- LaRhSn2 (C2/m, monoclinic), Sr_La (14-fold site), 1 in 8: r2SCAN meta-GGA substitutional energy 0.7 eV
- Zr2VSi2 (P4/mbm, tetragonal), Va_Zr⁰, 30-atom cell, from the pure elements: DFT (PBEsol) energy of formation 4.6 eV
- Fe2Ge, (10-10) film, about 11 Å thick: r2SCAN meta-GGA total magnetic moment per atom 1.6 μB/atom
- YGe3 (Cmcm, orthorhombic): r2SCAN meta-GGA enthalpy of formation -0.5 eV/atom
- Fe7Ni (I4/mmm, tetragonal), Au_Fe (site 2 of 3), 1 in 28: DFT (PBEsol) mean density of states in a window of roughly ±0.4 eV centred on E_F 1.060 states/eV per atom, electron spin polarization in an energy window around E_F -19.21 %, net magnetic moment of the simulation cell (spin only) 69.16 Bohr magnetons, max. atomic spin moment m_s 2.603 Bohr magnetons
- SrLa7 (Immm, orthorhombic), (010) slab, 11.4 Å film: r2SCAN+SOC mean density of states in a window of roughly ±0.2 eV centred on E_F 1.398 states/eV per atom
- Cu<sub>3</sub>Sn (P6<sub>3</sub>/mmc), Re dopant on a Sn site, 1 in 6: r2SCAN+SOC mean density of states in a window of roughly ±0.4 eV centred on E_F 0.368 states/eV per atom
- BeO (P63/m), (0001) surface, 6.9 Å film: r2SCAN meta-GGA surface energy 1.3 J/m^2